{"formula": "Lu4PtAuAg2", "sg": "R-3m", "xc": "vdW-DF-cx", "formation energy per atom [eV atom⁻¹]": -0.72}
{"formula": "AlCu", "sg": "P-1", "xc": "r2SCAN", "formation energy per atom [eV atom⁻¹]": -0.24, "experiment": "AlCu (C2/m): formation enthalpy = -9.8 kcal/mol (298 K)"}
{"formula": "Ge2SiSn3", "sg": "P3m1", "xc": "MS2", "remark": "doubtful: it includes the strain energy of another functional's geometry", "formation energy per atom [eV atom⁻¹]": 0.09}
{"formula": "GeO6Pb2", "sg": "C2", "xc": "MACE-MPA-0 (machine-learned potential)", "formation energy per atom [eV atom⁻¹]": -1.18}